DFT results

H–N bond cleavage in adsorbed NH, leaving H* and N*, on NiSi₂(111) with Si termination by optB88-vdW//rev-vdW-DF2 (remark: not checked against measurements) => ΔE_rxn (species adsorbed separately) 0.61 eV
CH₃CNC* + O* → CH₂CNC* + OH* on Ru(101̄5) by rev-vdW-DF2 (remark: not checked against measurements) => ΔE_rxn (species adsorbed separately) 0.31 eV
the reaction CH3OH* → CH2OH* + H* on Rh(111) precovered with 7.0 Cl per nm², 1.01 nm² cell by r2SCAN+rVV10//rev-vdW-DF2 (remark: not checked against measurements; the slab's lower magnetic state isn't used) => ΔE_rxn (species adsorbed separately) 0.47 eV
Mo(NH₃)Cl₄* dissociation to Mo(NH₃)Cl₃* and Cl* on the Mo/N termination of β-Mo₂N(001) by rev-vdW-DF2 (remark: this method puts whole depositions too far uphill) => ΔE_rxn (species adsorbed separately) -0.08 eV